Calculated properties

1. Pd2RhSn (space group P4/mmm, no. 123): DFT-r2SCAN n(Pd 4d) per atom summed over filled states 9.3, occupied Pd 4d band center relative to the Fermi level -2.88 eV, n(Rh 4d) per atom summed over filled states 8.4, occupied Rh 4d band center relative to the Fermi level -2.05 eV, n(Sn 5s) per atom summed over filled states 1.4, occupied Sn 5s band center relative to the Fermi level -7.75 eV
2. CaAgP3O9 (space group P-1): r²SCAN shifted to the HSE06 gap direct-transition absorption onset at α = 1 × 10⁴ cm⁻¹ 5.87 eV, calculated offset of the absorption onset above the band gap 0.81 eV, direct-transition absorption onset at α = 10 × 10⁴ cm⁻¹ 7.87 eV, coefficient of direct absorption for 589 nm light 0.00 per μm, limiting efficiency of a 0.5-micrometre-thick solar cell based on the direct absorption spectrum 0.0 %
3. LiZnBO3 (space group P-1, no. 2): DFT-r2SCAN average atomic basin volume of lithium from Bader analysis 3.0 Å3, average atomic basin volume of zinc from Bader analysis 10.3 Å3, average atomic basin volume of boron from Bader analysis 1.5 Å3, average atomic basin volume of oxygen from Bader analysis 14.8 Å3
4. TiFe2Pt9 (space group P4/mmm, no. 123): DFT-r2SCAN n(Ti 3d) per atom summed over filled states 2.8, occupied Ti 3d band center relative to the Fermi level -3.11 eV, n(Fe 3d) per atom summed over filled states 6.3, occupied Fe 3d band center relative to the Fermi level -4.24 eV, n(Pt 5d) per atom summed over filled states 9.0, occupied Pt 5d band center relative to the Fermi level -3.74 eV
5. Na2Mn2O3 (space group P43212): r²SCAN+U magnitude of CQ(Mn) 49.5 MHz, highest zero-field quadrupole resonance frequency of the Mn nuclei 13.6 MHz
6. RbSnS4 (space group P21/c, no. 14): r²SCAN+rVV10 n(Rb 4p) per atom summed over filled states 6.0, rubidium 4p band centre (filled states only, valence band top at zero) -10.48 eV, n(Sn 5s) per atom summed over filled states 1.2, tin 5s band centre (filled states only, valence band top at zero) -8.04 eV, n(Sn 5p) per atom summed over filled states 2.0, n(S 3p) per atom summed over filled states 4.5
7. Ti4Al3 (space group P6/mmm, no. 191): DFT-r2SCAN bare Drude plasma energy 3.51 eV, minimum Drude plasma frequency over polarization directions 2.97 eV, lowest plasmon excitation energy 17.09 eV, −ε′/ε″ (633 nm) 0.20, solar energy absorption of an opaque layer 39 %, visible light transmission (VLT) through a 10 nm film 23 %
8. GdMoO4 (space group I41/amd): r²SCAN+U in-plane (ab) hole effective mass 4.4 m_0, hole effective mass along c 3.1 m_0